Simulation summary

According to r2SCAN+U, the V_Ni⁰ defect in monoclinic Li₄NiFeSc₄O₁₀ (C2/c, no. 15) has a change in net magnetic moment per vacancy of 4 μ_B.
At the r2SCAN level, the V_O⁰ defect in orthorhombic LiPr₄CuO₈ (Cmmm, no. 65) (remark: unsure; 4f moments left out) shows a change in net magnetic moment per vacancy of 0.00 μ_B.
At the r2SCAN level, a neutral O vacancy in TlMn7O12 (Im-3) shows a change in net magnetic moment per vacancy of 2 μ_B.
According to PBEsol, the V_O⁰ defect in rhombohedral BaZn₂(AsO₄)₂ (R-3, no. 148) has a change in net magnetic moment per vacancy of 0.00 μ_B.
According to r2SCAN+rVV10, a neutral As vacancy in Cs6RbSiAs7S15 (P1) has a change in net magnetic moment per vacancy of 1 μ_B.
At the r2SCAN level, the V_Sn⁰ defect in tetragonal Hf₃Au₄Sn₄ (I-42m, no. 121) shows a change in net magnetic moment per vacancy of 0.00 μ_B.
At the PBEsol level, a neutral N vacancy in LiHf2N3 (P-3m1) shows a change in net magnetic moment per vacancy of 0.00 μ_B.
At the r2SCAN level, the V_O⁰ defect in tetragonal SbB₅As₄O₂₀ (I-4, no. 82) shows a change in net magnetic moment per vacancy of 0.00 μ_B.
At the r2SCAN level, the V_Fe⁰ defect in tetragonal FeRh₂Zn (I4/mmm, no. 139) shows a change in net magnetic moment per vacancy of -2.88 μ_B.
At the r2SCAN level, the V_Cd⁰ defect in monoclinic Cd₃O₂S (Cc, no. 9) shows a change in net magnetic moment per vacancy of 0.03 μ_B.
At the r2SCAN level, the V_S⁰ defect in trigonal La₂Pd₂S (P-3m1, no. 164) shows a change in net magnetic moment per vacancy of 0.56 μ_B.
According to r2SCAN, the v_Ga⁰ defect in cubic Sr₃Ga₂V₃O₁₂ (Ia-3d, no. 230) has a change in net magnetic moment per vacancy of -3 μ_B.
At the r2SCAN level, the V_Ga⁰ defect in cubic HfPtGa (F-43m, no. 216) shows a change in net magnetic moment per vacancy of -6.42 μ_B.
At the r2SCAN+rVV10 level, the V_Bi⁰ defect in monoclinic NaBiS₂ (C2/c, no. 15) shows a change in net magnetic moment per vacancy of 0.72 μ_B.
According to r2SCAN+U, a neutral O vacancy in LiMg3NiO5 (Cm) has a change in net magnetic moment per vacancy of 0.00 μ_B.
According to r2SCAN, the V_Cd⁰ defect in monoclinic HgCd₂ZnO₄ (Pc, no. 7) has a change in net magnetic moment per vacancy of 0.00 μ_B.
At the r2SCAN level, the V_In⁰ defect in orthorhombic CsInH₄ (Pnma, no. 62) shows a change in net magnetic moment per vacancy of 1 μ_B.
According to r2SCAN+rVV10, a neutral O vacancy in Y2Mn3Te3O18 (P321) has a change in net magnetic moment per vacancy of 0.00 μ_B.
At the r2SCAN+rVV10 level, the V_S⁰ defect in triclinic Ba₄Sr₁₂LaAsS₁₆ (P-1, no. 2) shows a change in net magnetic moment per vacancy of 0.02 μ_B.
At the r2SCAN level, the V_Al⁰ defect in tetragonal MnAlN₂ (I-42d, no. 122) shows a change in net magnetic moment per vacancy of 2.09 μ_B.
At the r2SCAN level, a neutral Mn vacancy in MnFe2NiAl4 (R-3m) shows a change in net magnetic moment per vacancy of 3.04 μ_B.
At the r2SCAN level, the V_N⁰ defect in orthorhombic Pa₃ZrN₄ (Cmmm, no. 65) shows a change in net magnetic moment per vacancy of 0.00 μ_B.
At the r2SCAN level, a neutral N vacancy in Ti5Ta3N8 (Im-3m) shows a change in net magnetic moment per vacancy of 0.00 μ_B.
According to r2SCAN, the V_N⁰ defect in triclinic Zr₆ZnN (P-1, no. 2) has a change in net magnetic moment per vacancy of 0.00 μ_B.
At the r2SCAN level, the V_N⁰ defect in tetragonal Be₂₄C₉N₄ (I4/mmm, no. 139) shows a change in net magnetic moment per vacancy of 1 μ_B.
At the r2SCAN level, the V_O⁰ defect in cubic SrCu₇O₁₂ (Im-3, no. 204) shows a change in net magnetic moment per vacancy of 0.00 μ_B.
According to r2SCAN+U, a neutral O vacancy in CaCdMn11Al7Si11O44(AsO4) (P1) has a change in net magnetic moment per vacancy of 0.00 μ_B.
At the r2SCAN level, a neutral Cu vacancy in CuVS3 (Pnma) shows a change in net magnetic moment per vacancy of 0.00 μ_B.
At the r2SCAN level, a neutral Al vacancy in Ru2AlB2 (Cmmm) shows a change in net magnetic moment per vacancy of 0.00 μ_B.
According to r2SCAN, the V_Mg⁰ defect in trigonal BaMg₂Bi₂ (P-3m1, no. 164) has a change in net magnetic moment per vacancy of 0.80 μ_B.
At the r2SCAN level, the v_N⁰ defect in tetragonal Mn₄VN₅ (I4/mmm, no. 139) shows a change in net magnetic moment per vacancy of 0.28 μ_B.
According to r2SCAN, a neutral C vacancy in Ti2TaV3C4 (R-3m) has a change in net magnetic moment per vacancy of 0.00 μ_B.